Calculated properties

HSEsol run on zirconium diselenide (ZrSe2), isolated sheet finished: calculated band gap = 1.00 eV